Calculated properties

We ran optPBE-vdW on a neutral Zr vacancy (11-fold site) in Zr6ZnSb2 in P31m (27-atom cell, from the pure elements) (remark: doubtful: it includes the strain energy of another functional's geometry) and found that its formation energy is 2.8 eV.

We ran PET-OMat-S (machine-learned potential) on the (110) surface of PbZrF6 in Cmme (12.5 Å film) and found that its surface energy is 0.3 J/m².